Calculated properties

HSE06 on r2SCAN geometries run on amorphous 1:4:1 indium-gallium-zinc oxide, Ga atom (neighbours O at 1.91, 1.96 and 1.96 Å; H at 1.67 Å; nearest metal Ga at 2.64 Å; 1.67 Å from the defect) at an O vacancy with one H 2.2 Å away (charge 0; as H on metal; the missing O was bonded to 3 Ga; the metals nearest to the vacant site are Ga at 1.6 Å, Ga at 1.7 Å, Ga at 2.4 Å, Ga at 3.7 Å and Ga at 3.7 Å) (remark: not checked against measurements; a learned potential made the glass; this method's Ga and In couplings were 30 to 70% too small in two measured radicals; the isotropic part lacks core polarization; this form is never the stable one in HSE06) finished: isotropic average Tr(A)/3 of the ⁶⁹Ga hyperfine tensor = -172 MHz, ⁶⁹Ga principal hyperfine coupling (smallest in magnitude) = -55.0 MHz, intermediate-magnitude ⁶⁹Ga A-tensor principal component = -229 MHz, ⁶⁹Ga hyperfine tensor eigenvalue of greatest magnitude = -231 MHz